DFT results

formula; symmetry; functional; formation energy [eV/atom]
(NH4)3Al2(PO4)3; C2/c; r²SCAN; -1.67